| Compound | Symmetry | System | Functional | Remark | Result |
|---|---|---|---|---|---|
| V2MoGe2 | P4/mbm | under biaxial strain of +2% in the (110) plane | r²SCAN+SOC | - | DOS within ~0.2 eV of E_F 0.814 states/eV per atom |
| Ba2GaNbO6 | P4/mmm | uniaxial [100] strain of -0.8% | MACE-MPA-0 (machine-learned potential) | without LO-TO splitting | top zone-centre optical mode 649 cm-1 |